compound; symmetry; case; theory; remark; electron effective mass [mₑ]; experiment
WMo3S4Se4; Cm; +4.5% uniaxial strain along [001], other dimensions held; PBE+D3(BJ); -; 0.71; -
tetragonal Sr2ScTaO6; P4/mmm, #123; [110], [001] shear strain component = +1.8%; DFT (PBE); doubtful; 0.45; -
cubic ordered Al0.75In0.25P; P-43m, #215; -; DFT (PBEsol); -; 0.46; -
rhombohedral ordered Ge0.2Si0.8C; R3m, #160; -; DFT (PBEsol); -; 0.38; -
monoclinic ordered Sc0.75In0.25N; P21/m, #11; -1.5% [100] uniaxial strain; DFT (PBE); -; 0.49; -
orthorhombic Na2GeO3 (sodium germanate); Cmc21, #36; -; GLLB-SC; -; 0.55; -
cubic rubidium fluosilicate; -; +0.5% [001] uniaxial strain; DFT (PBE); -; 0.55; -
orthorhombic B2NP; Amm2, #38; -; optB88-vdW; -; 0.48; -
zinc-blende hafnium monocarbide; -; +3% axial strain along [001] at fixed cross-section; DFT (PBE); doubtful; 0.49; -
tetragonal calcium titanium oxide; I4/mcm, #140; -3% axial strain along [110] at fixed cross-section; DFT (PBE); doubtful; 0.78; -
alpha-silicon nitride; -; -; GFN1-xTB (tight binding); -; 0.85; Si3N4 (amorphous): electron mass = 0.5 m_e (film, approximate value)
orthorhombic ordered Hf0.75Zr0.25O2; Amm2, #38; biaxially strained by +1.5% in the (001) plane; DFT (PBE); -; 0.88; -
rhombohedral NaY2FeO6; R-3, #148; +1.5% [0001] uniaxial strain; PBEsol+U; doubtful; 3.13; -
tetragonal ordered AlAs0.5Sb0.5; P-4m2, #115; -; DFT (PBEsol); -; 0.13; -
zinc-blende indium(III) phosphide; F-43m, #216; +2% equibiaxial strain in (001), other strain components zero; PBE+D4; -; 0.03; unstrained InP (F-43m): electron mass = 0.079 m_e (298 K, density-of-states)
rhombohedral InGa3Al2N6; R3, #146; biaxially strained by -1.5% in the (0001) plane; DFT (PBEsol); -; 0.20; -
monoclinic Al3As2Sb; Cm, #8; -; DFT (r2SCAN); doubtful; 0.33; -
AlB7N8; Fmm2; -; PBE+D3(BJ); -; 0.93; -
tetragonal ZrWO5; I4mm, #107; -; DFT (PBE); -; 0.44; -
Ga3AlN4; P3m1; -0.5% biaxial strain in the (0001) plane; GLLB-SC; -; 0.24; -
cubic Sr2CaMoO6; Fm-3m, #225; at 4 GPa; DFT (PBE); -; 0.81; -
MgSc2O4; I4/mmm; -; DFT (PBEsol); -; 0.80; -
orthorhombic KCu2NbSe4; Ama2, #40; -; SCAN; doubtful; 1.49; -
titania-II; Pbcn, #60; +1% [001] uniaxial strain; MS2; -; 1.81; unstrained TiO2 (anatase, I41/amd): electron mass = 1 m_e (smallest effective mass, slightly oxygen-deficient)